Simulation summary

Formula	Symmetry	Case	Functional	Result	experiment
CdMg₆S₇	R3m, No. 160	-	OFR2	effective mass of electrons 0.29 m₀	-
WZ aluminum arsenide	-	pressure: 2 GPa	LDA	calculated minimum direct band gap 1.817 eV	AlAs (F-43m) at ambient pressure: smallest direct gap = 3.02 eV
VPt₂Al	Fm-3m, No. 225	-	r2SCAN	heat of formation -0.72 eV atom⁻¹	-
PbSnS₃	C2/m, No. 12	-	WC	calculated bandgap energy 0.55 eV	PbSnS3 (orthorhombic, Pnma): band gap = 1.05 eV